First-principles data

compound, case, method, remark, "Et − Ev (+2/+1), ZnO [eV]", "Et − Ev (+1/0), ZnO [eV]"
O vacancy near the a-Al2O3/ZnO(11-20) interface, "located in ZnO, interface 1 at a distance of 0.5 Å", hybrid DFT (HSE06), one site in one model; a metastable level; this method missed its lab check, 2.32, 1.93